Compound & System & Theory & Remark & Result \\
\hline
an extra Cs atom in amorphous Al2O3 & Fermi level at mid-gap & r²SCAN+rVV10 on r²SCAN geometries & not checked against measurements; a learned potential made the glass & thermodynamically stable charge state 1 e \\
reaction GeH₄(g) + Si₂H₆(g) → GeH₃SiH₃(g) + SiH₄(g) & - & PBE0-D3(BJ)//ωB97X-D3(BJ) & not checked against measurements & ΔH of reaction at 298 K -11.4 kJ mol⁻¹ \\
reaction TaCp(CO)4* → TaCp(CO)3* + CO* on Al-terminated Al3Ta(110) & - & rev-vdW-DF2 & - & tantalum-carbon distance in the activated complex (bond being broken) 3.09 Å; ν‡ (magnitude of the imaginary frequency, fixed slab) 33 cm-1; net Bader charge of the adsorbate at the transition state -3.06 e; zero-point vibrational energy correction to the forward reaction barrier 0.00 eV \\
the aqueous cleavage of the Si-N bond of Si(NHSiH3)2(OH)-NHSiH3 (a cluster model of silicon nitride) by OH⁻ with N(CH3)4⁺ & 3 further explicit waters, etchant at 1 mol/L, its parts already together, an alternative to the lowest path found, associative path & LC-ωPBE-D3(BJ)/SMD//B3LYP-D4 & this method missed its lab check; ωB97M-V's Si-N barriers are far below those from measured etch rates & largest free energy barrier at 25 °C measured from the reactants or any preceding minimum 60.8 kJ mol⁻¹ \\